Calculated properties

We ran HSE06 on a learned potential's paths on Sr vacancy migration in Sr2AlNbO6 (space group Fm-3m, cubic) (ion charge: 2, path: the easiest) and found that its Em is 4.12 eV.